Calculations on Al(CH₂CHCH₂)(C₂H₅)* dissociation into Al(CH₂CHCH₂)* and C₂H₅* on the Al/Ir-terminated IrAl(110) surface with harmonic transition-state theory on RPBE//rev-vdW-DF2 yield a log10 of the forward rate constant in s⁻¹ at 200 °C of 0.8, a log10 of the forward rate constant in s⁻¹ at 300 °C of 2.8, a log10 of the forward rate constant in s⁻¹ at 400 °C of 4.2 and a lg(k_rev/s⁻¹) at 300 °C, site-normalised, unit coverages of 7.4.

Calculations on the reaction Ru(tmm)(CO)3 → C7H5O3Ru* + H* (by C-H scission; Ru(tmm)(CO)3 = tricarbonyl(trimethylenemethane)ruthenium) at a full inhibitor layer of iodoethane (bound by EtI → C2H4* + I* + ½ H2; 2.5 per nm²) on bare Ru(0001) surface (lateral cell area 1.57 nm², under 10 Pa of gas) with transition-state theory on optB88-vdW//r²SCAN+rVV10 (remark: not checked against measurements; an unconfirmed saddle; assumes that the H is carried off; with estimated vibrations) yield a log10 of the site-normalized net reaction rate in s⁻¹ at 150 °C, with competing channels neglected of -9.5, a log10 of the site-normalized net reaction rate in s⁻¹ at 250 °C, with competing channels neglected of -7.9 and a log10 of the site-normalized net reaction rate in s⁻¹ at 350 °C, with competing channels neglected of -6.8.

With r²SCAN+rVV10, we obtain for RuCpEt(CO)2 adsorbed on amorphous SiO2 with 2.1 OSiMe3 and 2.1 OH per nm² (associative (non-dissociative) adsorption at 0.69 nm⁻²) (remark: one small patch, and a learned potential made the glass; the surface is metastable, as it has a lower form) a closest nonbonded contact between adsorbate H and surface O of 2.50 Å.

Calculations on the gas-phase protolysis Rh(C2H4)2Cp + HCOOH → Rh(C2H4)2(HCOO) + CpH with transition-state theory with Eckart tunneling on PBE0-D3(BJ)//ωB97X-D3(BJ) (remark: the same calculation in ωB97M-V missed its lab check on rates; part of the path wasn't followed, so the barrier may be higher) yield a log₁₀ of the second-order rate constant (cm³ molecule⁻¹ s⁻¹) in the infinite-pressure limit at 100 °C of -29.4, a log₁₀ of the second-order rate constant (cm³ molecule⁻¹ s⁻¹) in the infinite-pressure limit at 200 °C of -26.5, a log₁₀ of the second-order rate constant (cm³ molecule⁻¹ s⁻¹) in the infinite-pressure limit at 300 °C of -24.5 and a log₁₀ of the second-order rate constant (cm³ molecule⁻¹ s⁻¹) in the infinite-pressure limit at 400 °C of -23.1.

With r²SCAN, we obtain for an O atom (bonded to 1 In, 1 Ga and 2 Zn; 2.78 Å from the defect) at an O vacancy holding one H (charge -1; as H on metal; the missing O was bonded to 2 In and 2 Zn; nearest metals Zn at 1.6 Å, Zn at 2.2 Å, In at 2.3 Å, In at 2.6 Å and Zn at 3.1 Å) in glassy InGaZnO₄ (remark: such values missed their lab check; a learned potential made the glass; it may ionize in a larger cell; metals trap two of the electrons, and in HSE06 such forms are almost never as stable as charge +1; includes a lasting rearrangement of the glass; the sign means little, as η is near 1) a C_Q(¹⁷O) of -2.71 MHz and an electric field gradient asymmetry parameter of 0.91.

Calculations on polar orthorhombic (Pca21) HfO₂ with Ba on 3.12% of the cation sites and compensating vacancies on 1.56% of the O sites (in-plane lattice fixed to the polar phase's (111) plane at -1% biaxial strain, most stable orientation of this phase, one Hf₃₁BaO₆₃ special quasirandom structure) with r²SCAN+rVV10 yield an average effective coordination number of Ba of 6.9, a mean bond length around Ba of 2.581 Å, an average effective coordination number of Hf of 6.7, a mean bond length around Hf of 2.122 Å, an average effective coordination number of O of 3.3 and a mean bond length around O of 2.122 Å.

With r²SCAN, we obtain for P migration along the Σ9 (221)[11̄0] symmetrical tilt grain boundary in fcc Cu (remark: this method missed its lab check) an energy penalty for substitutional occupancy by P relative to its most stable state there of 0.00 eV, an energy of the P–vacancy pair on the Cu lattice sites above the P ground-state configuration there of 0.40 eV and an E(P interstitial or interstitialcy) − E(most stable P state there) of 0.37 eV.

With DD-PBE0 on HSE06 geometries, we obtain for a C_O-C_O pair in β-Ga₂O₃ (charge -1, spin 1/2, on the O site with 3 Ga at a mean 1.87 Å and the O site with 3 Ga at a mean 1.87 Å, about C2h symmetry, nucleus: O with 3 Ga at 1.83 to 1.95 Å, 3.13 Å from the atom with the most spin, mean of 4 alike) a ¹⁷O Fermi contact term of -12.8 MHz, an anisotropic ¹⁷O hyperfine coupling constant b (A∥ = a + 2b) of -3.18 MHz, a ¹⁷O quadrupole coupling constant of 6.67 MHz and a Voronoi spin population of the atom of 0.019 electrons.

With rev-vdW-DF2, we obtain for an ordered monolayer of the carboxylic acid C5H10O2 (R-COOH → RCOO* + H*, R = butyl, H* on a surface anion) on clean (1̄11) surface of monoclinic ZrO₂ (packing density 2.25 molecules/nm², 1 per supercell) a number of gauche dihedrals in the tail chains of 0 per cell, a mean molecule–substrate bond count of 2 per molecule and an average distance from the adsorbate's O to the surface Zr atoms it is bonded to of 2.24 Å.

Calculations on a single Hf_Si defect 0.6 Å beneath the Si-terminated (111) surface of C54-TiSi₂ (shortest axis a, longest axis c) with BEEF-vdW on rescaled rev-vdW-DF2 geometries (remark: the same calculation in rev-vdW-DF2 missed its lab check on pure metals; the clean surface is partly reconstructed) yield a Hf-for-Si substitution energy vs. solid hafnium and silicon of 1.57 eV and an E_seg (vs. equivalent site 4.4 Å deep, negative when this site is preferred) of 0.32 eV.

Calculations on MoO₂Cl₂ adsorbed on Si(111)-(1×1)-Cl with monolayer Cl termination of the top Si atoms (associative (non-dissociative) adsorption at 0.87 nm⁻²) with r²SCAN+rVV10 (remark: not checked against measurements) yield an E_ads (negative for stable adsorption) of -0.31 eV.

Calculations on the removal of one surface atom as GeF(g) on F/Ge(100), coverage 7.8 F nm⁻², adsorbed on the clean p(2×2) buckled-dimer reconstruction (periodic surface cell, 1.28 nm² in area) with RPBE//r²SCAN+rVV10 (remark: not checked against measurements; a rebuilt layer, which a real surface needn't reach; an upper bound) yield a removal energy of the most easily removed site found, with surface species providing any ligands of 2.75 eV.

Calculations on gaseous SbO2Br (name: bromodioxoantimony) with ωB97X-D3(BJ) yield a harmonic vibrational frequency of mode 1 of 6 (ascending order) of 148 cm⁻¹, a harmonic vibrational frequency of mode 2 of 6 (ascending order) of 163 cm⁻¹, a harmonic vibrational frequency of mode 3 of 6 (ascending order) of 206 cm⁻¹, a harmonic vibrational frequency of mode 4 of 6 (ascending order) of 291 cm⁻¹, a harmonic vibrational frequency of mode 5 of 6 (ascending order) of 870 cm⁻¹ and a harmonic vibrational frequency of mode 6 of 6 (ascending order) of 928 cm⁻¹.

Calculations on Na_Cd in wurtzite CdSe with HSE (remark: spin-orbit coupling matters here, and is left out; a charge may not be stable; not checked against measurements) yield an ε(0/+1) − E_v of 0.08 eV and an E_c − ε(0/+1) of 1.51 eV.

With ωB97M-V//ωB97X-D3(BJ), we obtain for gaseous Mn(allyl) (name: (allyl)manganese) a weight of Mn-centered 4s orbitals in the relaxed anion's excess-electron orbital of 83 %, a fraction of the relaxed anion's excess-electron orbital outside the occupied free-atom shells of 9 % and a root-mean-square (RMS) radius of the orbital occupied by the extra electron in the geometry-optimized anion of 2.3 Å.

Calculations on an O atom (bonded to 1 In and 3 Zn; 3.36 Å from the defect) at an O vacancy (charge +2; the missing O was bonded to 3 In and 1 Zn; nearest metals In at 2.0 Å, In at 2.2 Å, In at 2.6 Å, Zn at 2.8 Å and Zn at 2.9 Å) in amorphous In-Zn oxide (In:Zn = 1:3) with HSE06 on r²SCAN geometries (remark: such values missed their lab check; a learned potential made the glass; includes a lasting rearrangement of the glass) yield a C_Q(¹⁷O) of -3.14 MHz.

Calculations on one impact of a neutral 6.8 eV Xe atom on bare Pt(111) (incident at 45° from the normal, on a line that passes 1.61 Å from Pt at the top and 1.20 Å from Pt at the top, slab at 0 K, depths below the host's highest atom, negative above it) with r²SCAN molecular dynamics (remark: one trajectory, not a mean) yield a projectile depth position (t = 108.4 fs) of -2.02 Å, a projectile depth position (t = 133.7 fs) of -1.86 Å, a projectile depth position (t = 187.5 fs) of -2.15 Å, a projectile depth position (t = 239.9 fs) of -2.81 Å, a projectile depth position (t = 316.7 fs) of -3.88 Å and a projectile depth position (t = 368.3 fs) of -4.58 Å.

With r²SCAN+rVV10, we obtain for Ce:Hf₀.₅Zr₀.₅O₂ in the antipolar Pbca phase, 6.25 cation% Ce (in-plane lattice fixed to the polar phase's (111) plane at -1% biaxial strain, most stable orientation of this phase, one Hf₁₅Zr₁₅Ce₂O₆₄ special quasirandom structure) a cell volume normalised by the number of cation sites of 33.43 Å³ and a σ_∥ (mean in-plane stress, tensile positive) of -3.5 GPa.

Calculations on an isolated pair of neutral N and Sb atoms (lowest electronic state found, spin-unrestricted) with scalar-relativistic LDA (remark: unlike r2SCAN's) yield a net number of unpaired electrons at 1 Å of 0.00.

Calculations on gaseous SiF2(NiPr2) (name: (diisopropylamido)difluorosilicon) with ωB97M-V//ωB97X-D3(BJ) yield a root-mean-square (RMS) radius of the orbital from which the electron is removed in vertical ionization of 1.8 Å.

With LDA on r²SCAN+rVV10 geometries, we obtain for aluminum substituted on the hafnium site at the 180° domain wall on (010) in ferroelectric Pca2_1 HfO₂ (with the tetragonal pattern reversed and the polar layers in register, which is locally Pbca, at -2% biaxial strain across the polar axis, charge -1, defect at (0, 0, 0) of the non-polar parent's cell, one defect per 52 Å² of wall, wall moving with oxygen crossing the cation plane) (remark: not checked against measurements) a domain-wall motion barrier without the defect, for the same wall area of 0.775 eV.

Calculations on the gas-phase reaction Ta(NEt)(NH2)3 → Ta(NEt)(NH2)2 + NH2 with ωB97M(2)//PBE0-D3(BJ) (remark: not checked against measurements) yield an enthalpy of bond dissociation at 298 K of 430.0 kJ mol⁻¹.

With r²SCAN+rVV10, we obtain for monoclinic P21/c HfO₂ (-1% biaxial strain relative to the polar phase's (101) plane, lowest-energy orientation for this phase) (remark: the monoclinic phase is strongly distorted) an average effective coordination number of Hf of 6.0, a mean bond length around Hf of 2.100 Å, an average effective coordination number of O of 3.1 and a mean bond length around O of 2.104 Å.

Calculations on an O atom (bonded to 1 In and 2 Ga; 3.73 Å from the defect) at interstitial H (charge -1; as H on metal; nearest metals Ga at 1.5 Å, Ga at 2.8 Å, Ga at 3.1 Å, Ga at 3.3 Å and In at 3.4 Å) in a-InGaO (In:Ga = 1:5) with r²SCAN (remark: not checked against measurements; a learned potential made the glass; usually not the lowest form at this charge; without the cell's charged background, about 0.2 eV higher per unit of positive charge; with the core hole its sign may differ) yield an O 1s BE shift (initial state only) vs. mean O BE of the defect-free film of 0.23 eV and an O 1s binding energy shift in the initial-state approximation, relative to the same atom without the defect of 0.04 eV.